## hexagonal gallium(III) nitride, (Zn_Ga–F_i) defect complex, charge 0, C1 symmetry, local vibrational mode: the highest of 2, mainly a stretch of N-F
r2SCAN meta-GGA results
remark: the structure may be metastable in r2SCAN; may lie within the host's longitudinal optical band
harmonic ¹⁴N → ¹⁵N isotope shift for an N atom 1.52 Å from the defect F atom: -7.0 cm-1